{"formula": "tetragonal Hf2TiPd", "sg": "P4/mmm, no. 123", "xc": "r²SCAN", "colour CIELAB (L*)": 80, "colour CIELAB (a*)": 0.00, "colour CIELAB (b*)": 12, "colour CIELAB (C*)": 12}
{"formula": "tetragonal Ce2EuS2F4", "sg": "I4/mmm, no. 139", "xc": "r²SCAN", "colour CIELAB (L*)": 45, "colour CIELAB (a*)": -1, "colour CIELAB (b*)": -6, "colour CIELAB (C*)": 6}
{"formula": "monoclinic CdPdBr5", "sg": "C2/c, no. 15", "xc": "r2SCAN+rVV10", "colour CIELAB (L*)": 61, "colour CIELAB (a*)": -1, "colour CIELAB (b*)": 17, "colour CIELAB (C*)": 17}
{"formula": "monoclinic Mg2Ga2Al3", "sg": "C2/m, no. 12", "xc": "r²SCAN", "colour CIELAB (L*)": 89, "colour CIELAB (a*)": -1, "colour CIELAB (b*)": -4, "colour CIELAB (C*)": 4}
{"formula": "tetragonal Hf2MoB2", "sg": "P4/mbm, no. 127", "xc": "r²SCAN", "colour CIELAB (L*)": 71, "colour CIELAB (a*)": 8, "colour CIELAB (b*)": -1, "colour CIELAB (C*)": 8}
{"formula": "hexagonal Ti10Si3Sb3", "sg": "P-62m, no. 189", "xc": "r²SCAN", "colour CIELAB (L*)": 78, "colour CIELAB (a*)": 0.00, "colour CIELAB (b*)": 8, "colour CIELAB (C*)": 8}
{"formula": "orthorhombic Ta6Mo5Ga", "sg": "Immm, no. 71", "xc": "r²SCAN", "colour CIELAB (L*)": 80, "colour CIELAB (a*)": 1, "colour CIELAB (b*)": 3, "colour CIELAB (C*)": 3}
{"formula": "tetragonal DyIr2Si2", "sg": "I4/mmm, no. 139", "xc": "r²SCAN", "colour CIELAB (L*)": 74, "colour CIELAB (a*)": 4, "colour CIELAB (b*)": 3, "colour CIELAB (C*)": 6}
{"formula": "Au3TiTe4", "sg": "P-43m", "xc": "r2SCAN+rVV10", "colour CIELAB (L*)": 68, "colour CIELAB (a*)": 6, "colour CIELAB (b*)": 15, "colour CIELAB (C*)": 17}
{"formula": "CrB-type HfAl", "xc": "r²SCAN", "colour CIELAB (L*)": 75, "colour CIELAB (a*)": 0.00, "colour CIELAB (b*)": 2, "colour CIELAB (C*)": 2}
{"formula": "tetragonal Ti4Sn2N", "sg": "I4/mmm, no. 139", "xc": "r²SCAN", "colour CIELAB (L*)": 74, "colour CIELAB (a*)": 0.00, "colour CIELAB (b*)": -1, "colour CIELAB (C*)": 1}
{"formula": "CaMn2Si2C", "sg": "P4/mmm", "xc": "r²SCAN", "colour CIELAB (L*)": 77, "colour CIELAB (a*)": 2, "colour CIELAB (b*)": 6, "colour CIELAB (C*)": 6}
{"formula": "tetragonal Sr2Ca4Sb3F2", "sg": "I4/mmm, no. 139", "xc": "r2SCAN+rVV10", "colour CIELAB (L*)": 58, "colour CIELAB (a*)": -5, "colour CIELAB (b*)": -10, "colour CIELAB (C*)": 11}
{"formula": "rhombohedral Ba3Pd2Ag7", "sg": "R-3m, no. 166", "xc": "r²SCAN", "colour CIELAB (L*)": 77, "colour CIELAB (a*)": 1, "colour CIELAB (b*)": 5, "colour CIELAB (C*)": 5}
{"formula": "KLi4Pd3F12", "sg": "Im-3", "xc": "r²SCAN", "colour CIELAB (L*)": 33, "colour CIELAB (a*)": 0.00, "colour CIELAB (b*)": -3, "colour CIELAB (C*)": 3}
{"formula": "orthorhombic Bi3Se4", "sg": "Cmmm, no. 65", "xc": "r2SCAN+rVV10", "colour CIELAB (L*)": 79, "colour CIELAB (a*)": -1, "colour CIELAB (b*)": -5, "colour CIELAB (C*)": 5}
{"formula": "rhombohedral AuSn2P", "sg": "R-3m, no. 166", "xc": "r²SCAN", "colour CIELAB (L*)": 89, "colour CIELAB (a*)": 2, "colour CIELAB (b*)": -1, "colour CIELAB (C*)": 2}
{"formula": "orthorhombic HfRhIrPt", "sg": "Pmmm, no. 47", "xc": "r²SCAN", "colour CIELAB (L*)": 73, "colour CIELAB (a*)": 8, "colour CIELAB (b*)": -9, "colour CIELAB (C*)": 12}
{"formula": "orthorhombic HfTa5", "sg": "Cmmm, no. 65", "xc": "r²SCAN", "colour CIELAB (L*)": 72, "colour CIELAB (a*)": 17, "colour CIELAB (b*)": 7, "colour CIELAB (C*)": 18}
{"formula": "Nb2Ru3Ga", "sg": "P4/mmm", "xc": "r²SCAN", "colour CIELAB (L*)": 80, "colour CIELAB (a*)": 0.00, "colour CIELAB (b*)": 0.00, "colour CIELAB (C*)": 0.00}
{"formula": "Hf4Co3Ru", "sg": "I4/mmm", "xc": "r²SCAN", "colour CIELAB (L*)": 73, "colour CIELAB (a*)": -1, "colour CIELAB (b*)": -4, "colour CIELAB (C*)": 5}
{"formula": "hexagonal TiCrGaC", "sg": "P-6m2, no. 187", "xc": "r²SCAN", "colour CIELAB (L*)": 77, "colour CIELAB (a*)": -1, "colour CIELAB (b*)": 6, "colour CIELAB (C*)": 6}
{"formula": "tetragonal HoNi2P2", "sg": "I4/mmm, no. 139", "xc": "r²SCAN", "colour CIELAB (L*)": 72, "colour CIELAB (a*)": 2, "colour CIELAB (b*)": 0.00, "colour CIELAB (C*)": 2}
{"formula": "tetragonal ScHf4Zr4", "sg": "I4/mmm, no. 139", "xc": "r²SCAN", "colour CIELAB (L*)": 78, "colour CIELAB (a*)": 2, "colour CIELAB (b*)": 4, "colour CIELAB (C*)": 5}